First-principles data

Task: estimate the r2SCAN ΔSCF on HSE06 geometries result for a Si atom (bonded to 2 O at 1.62 to 1.68 Å, 1 C at 1.94 Å and 1 Si at 2.43 Å; 1.3 Å from the defect's centre; 0.6 Å into the amorphous SiO2 from the interface) at an O vacancy (charge 0; 0.6 Å into the amorphous SiO2 from the interface) in a stack of SiO2 on (11-20)-oriented SiC (4H polytype) (remark: atoms' shifts narrowly missed their lab check; one small model of the interface; the frozen core made Si's shifts 12% too large in test molecules; includes this model's interface dipole).
Answer: Si 2p XPS peak shift toward higher binding energy relative to the mean line inside defect-free 4H-SiC 0.86 eV

Q: What does HSE06 ΔSCF give for a Si atom (bonded to 4 O at 1.59 to 1.62 Å; 3.5 Å from the defect's centre; 1.7 Å into the amorphous SiO2 from the SiO2/Hf0.5Zr0.5O2 interface nearest the channel's lower face) at an O vacancy (charge +2; 0.9 Å into the amorphous Hf0.5Zr0.5O2 from the SiO2/Hf0.5Zr0.5O2 interface nearest the channel's lower face) in a stack of (001) silicon with Hf0.5Zr0.5O2 over an interlayer of SiO2 (remark: atoms' shifts narrowly missed their lab check; one small model of the interface; includes a wider rearrangement of the stack; atoms move off their sites; the frozen core made Si's shifts 12% too large in test molecules; includes this model's interface dipole)?
A: The ΔEB(Si 2p) referenced to the mean EB inside the Si without the defect is 3.69 eV.

Task: estimate the r2SCAN ΔSCF on HSE06 geometries result for a Si atom (bonded to 3 Si at 2.37 to 2.38 Å; 0.0 Å from the defect's centre; 1.2 Å into the Si from the interface) at a Si dangling bond (backed by three Si, a centre of the Pb family) (charge -1; 1.2 Å into the Si from the interface) in a stack of (111)Si/SiO2 structure (model no. 2) (remark: atoms' shifts narrowly missed their lab check; one small model of the interface; the frozen core made Si's shifts 12% too large in test molecules).
Answer: Si 2p chemical shift relative to the same atom in the absence of the defect -1.51 eV

Q: What does HSE06 ΔSCF give for a Si atom (bonded to 4 O at 1.58 to 1.63 Å; 3.0 Å from the defect's centre; 2.9 Å into the amorphous SiO2 from the interface) at an O vacancy with added F (charge +1; 5.7 Å into the amorphous SiO2 from the interface) in a stack of a-SiO2 on a-InGaZnO4 (remark: atoms' shifts narrowly missed their lab check; one small model of the interface; the frozen core made Si's shifts 12% too large in test molecules)?
A: The Si 2p chemical shift relative to the same atom in the absence of the defect is 0.26 eV.

Task: estimate the PBEsol ΔSCF on HSE06 geometries result for a Si atom (bonded to 3 O at 1.62 to 1.66 Å and 1 Si at 2.36 Å; 1.6 Å from the defect's centre; 2.9 Å into the amorphous SiO2 from the interface) at an O vacancy (charge 0; 2.0 Å into the amorphous SiO2 from the interface) in a stack of monoclinic HfO2(001) on amorphous SiO2 (remark: atoms' shifts narrowly missed their lab check; one small model of the interface; the frozen core made Si's shifts 12% too large in test molecules).
Answer: Si 2p chemical shift relative to the same atom in the absence of the defect -1.01 eV, contribution of initial-state effects to the silicon 2p XPS shift compared with the same atom without the defect -0.49 eV and screening part of the defect-induced Si 2p core-level shift (same atom, with vs. without the defect) -0.52 eV

Task: estimate the r2SCAN ΔSCF on HSE06 geometries result for a Si atom (bonded to 4 O at 1.58 to 1.78 Å; 2.6 Å from the defect's centre; 4.9 Å into the amorphous SiO2 from the interface) at an O vacancy (charge +2; 3.0 Å into the amorphous SiO2 from the interface) in a stack of orthorhombic Hf0.5Zr0.5O2(100) on amorphous SiO2 (remark: atoms' shifts narrowly missed their lab check; one small model of the interface; the alloy is an ordered stand-in; the frozen core made Si's shifts 12% too large in test molecules).
Answer: Si 2p core-electron binding energy shift (ΔCEBE), zeroed at the interior average of the amorphous SiO2 film without the defect 1.98 eV

Q: What does HSE06 ΔSCF give for a Si atom (bonded to 3 N at 1.82 to 1.93 Å; 5.5 Å from the defect's centre; 2.1 Å into the amorphous Si3N4 from the interface) at a Si dangling bond (backed by three N) with Al in place of the Si (charge -3; spin moment 1 μB; 2.1 Å into the amorphous Si3N4 from the interface) in a stack of SiO2/Si3N4 (remark: atoms' shifts narrowly missed their lab check; one small model of the interface; the mean of any spin-split line; the frozen core made Si's shifts 12% too large in test molecules)?
A: The Si 2p chemical shift relative to the same atom in the absence of the defect is -4.09 eV.

Q: What does PBEsol ΔSCF on HSE06 geometries give for a Si atom (bonded to 3 O at 1.65 to 1.67 Å and 1 Si at 2.44 Å; 1.3 Å from the defect's centre; 5.7 Å into the amorphous SiO2 from the interface) at an O vacancy (charge 0; 5.5 Å into the amorphous SiO2 from the interface) in a stack of SiO2 layer on the (1-100) surface of GaN (remark: atoms' shifts narrowly missed their lab check; one small model of the interface; the frozen core made Si's shifts 12% too large in test molecules)?
A: The Si 2p core-electron binding energy shift (ΔCEBE), zeroed at the interior average of the amorphous SiO2 film without the defect is -0.10 eV, the ΔE_init(Si 2p) relative to the mean binding energy inside defect-free a-SiO2 is 0.35 eV and the Si 2p binding energy shift arising from final-state effects, relative to the average line inside the amorphous SiO2 in the absence of the defect is -0.45 eV.

Task: estimate the PBEsol ΔSCF on HSE06 geometries result for a Si atom (bonded to 1 H at 1.79 Å and 4 C at 1.90 to 1.95 Å; bonded to the added H; 5.8 Å into the 4H-SiC from the interface at the Si face (0001) of 4H-SiC) at interstitial H (charge -1; 5.2 Å into the 4H-SiC from the interface at the Si face (0001) of 4H-SiC) in a stack of Al2O3 on 4H-SiC(0001) (remark: atoms' shifts narrowly missed their lab check; one small model of the interface; the frozen core made Si's shifts 12% too large in test molecules).
Answer: Si 2p chemical shift relative to the same atom in the absence of the defect -0.49 eV, contribution of initial-state effects to the silicon 2p XPS shift compared with the same atom without the defect -0.43 eV and screening part of the defect-induced Si 2p core-level shift (same atom, with vs. without the defect) -0.06 eV

Task: estimate the PBEsol ΔSCF on HSE06 geometries result for a Si atom (bonded to 1 B at 2.08 Å and 3 Si at 2.38 to 2.46 Å; bonded to the added B; 1.6 Å into the Si from the Si/SiO2 interface at the channel's lower face) at a Si dangling bond (backed by two Si and one O) with B in place of the Si (charge 0; 1.0 Å into the Si from the Si/SiO2 interface at the channel's lower face) in a stack of Si(001)-supported HfO2/SiO2 containing La dopants (remark: atoms' shifts narrowly missed their lab check; one small model of the interface; the frozen core made Si's shifts 12% too large in test molecules).
Answer: Si 2p chemical shift relative to the same atom in the absence of the defect -0.05 eV, contribution of initial-state effects to the silicon 2p XPS shift compared with the same atom without the defect -0.06 eV and screening part of the defect-induced Si 2p core-level shift (same atom, with vs. without the defect) 0.01 eV

Q: What does PBEsol ΔSCF on r2SCAN geometries give for a Si atom (bonded to 3 O at 1.65 to 1.70 Å and 1 Si at 2.41 Å; 1.2 Å from the defect's centre; 5.1 Å into the amorphous SiO2 from the electrode's outer plane) at an O vacancy (3.9 Å into the amorphous SiO2 from the electrode's outer plane) in a stack of a-SiO2 between two TaN(001) contacts (4.0 extra O/nm²) (remark: atoms' shifts narrowly missed their lab check; one small model of the interface; the frozen core made Si's shifts 12% too large in test molecules)?
A: The Si 2p chemical shift relative to the same atom in the absence of the defect is -0.82 eV, the contribution of initial-state effects to the silicon 2p XPS shift compared with the same atom without the defect is -0.15 eV and the screening part of the defect-induced Si 2p core-level shift (same atom, with vs. without the defect) is -0.67 eV.

Q: What does PBEsol ΔSCF on HSE06 geometries give for a Si atom (bonded to 1 H at 1.46 Å and 3 O at 1.63 Å; bonded to the added H; 2.1 Å into the amorphous SiO2 from the Si0.75Ge0.25/SiO2 interface at the channel's lower face) at interstitial H (charge -1; 2.0 Å into the amorphous SiO2 from the Si0.75Ge0.25/SiO2 interface at the channel's lower face) in a stack of HfO2/SiO2 on Si0.75Ge0.25(001) strained to Si (remark: atoms' shifts narrowly missed their lab check; one small model of the interface; the alloy is an ordered stand-in; atoms move off their sites; the frozen core made Si's shifts 12% too large in test molecules; includes this model's interface dipole)?
A: The Si 2p XPS chemical shift relative to the average binding energy inside defect-free Si0.75Ge0.25 is 2.87 eV, the initial-state contribution to the Si 2p core-level shift relative to the mean line position inside defect-free Si0.75Ge0.25 is 0.94 eV and the final-state contribution to the Si 2p binding-energy shift relative to the mean line inside defect-free Si0.75Ge0.25 is 1.93 eV.

Q: What does HSE06 ΔSCF give for a Si atom (bonded to 2 N at 1.74 to 1.76 Å and 2 Si at 2.29 to 2.43 Å; 1.0 Å from the defect's centre; 2.6 Å into the amorphous Si2N2O from the interface) at an N vacancy (charge -1; 3.2 Å into the amorphous Si2N2O from the interface) in a stack of Si2N2O/Si(001) (remark: atoms' shifts narrowly missed their lab check; one small model of the interface; the frozen core made Si's shifts 12% too large in test molecules)?
A: The Si 2p chemical shift relative to the same atom in the absence of the defect is -1.37 eV.

Task: estimate the PBEsol ΔSCF on r2SCAN geometries result for a Rh interstitial defect in beta-Si3N4 (charge -3, atom: Si with 4 N at 1.82 to 1.93 Å and 1 Rh at 2.38 Å, 2.4 Å from the defect) (remark: such values missed their lab check; metastable, as the same atoms form a lower defect; the frozen core may make Si's shifts 10 to 20% too large).
Answer: Si 2p binding energy shift with respect to the pristine bulk -2.26 eV

Task: estimate the PBEsol ΔSCF on r2SCAN geometries result for a Be-for-Si substitution complexed with a N-for-C substitution in 4H-SiC (4H polytype, charge -1, on the Si site with 4 C at 1.89 to 1.90 Å and the C site with 4 Si at 1.88 to 1.90 Å, atom: Si with 1 N at 1.82 Å and 3 C at 1.88 to 1.89 Å, 1.8 Å from the defect) (remark: such values missed their lab check; the frozen core may make Si's shifts 10 to 20% too large).
Answer: Si 2p core-level shift relative to the same site in the perfect crystal 0.17 eV and Si 2p core-level binding energy shift relative to the average over Si sites in the perfect crystal 0.15 eV

Task: estimate the r2SCAN ΔSCF on HSE06 geometries result for a Si atom (bonded to 1 O at 1.70 Å and 2 Si at 2.42 to 2.43 Å; 0.0 Å from the defect's centre; 0.1 Å into the Si from the Si/SiO2 interface at the channel's lower face) at a Si dangling bond (backed by two Si and one O) (charge -1; 0.1 Å into the Si from the Si/SiO2 interface at the channel's lower face) in a stack of (001) silicon with ZrO2 over an interlayer of SiO2 (remark: atoms' shifts narrowly missed their lab check; one small model of the interface; the frozen core made Si's shifts 12% too large in test molecules).
Answer: ΔEB(Si 2p) referenced to the mean EB inside the Si without the defect -0.49 eV